DFT results

HSE06 with r2SCAN's spin-orbit shift run on PdS2/PtTe2 van der Waals heterostructure finished: theoretical Eg(PtTe2) = 0.646 eV, theoretical Eg(PdS2) = 2.21 eV
HSE06 with r2SCAN's spin-orbit shift run on SnSe2 on WSi2N4 (remark: unreliable, as it has next to no gap) finished: theoretical Eg(WSi2N4) = 2.73 eV, theoretical Eg(SnSe2) = 1.45 eV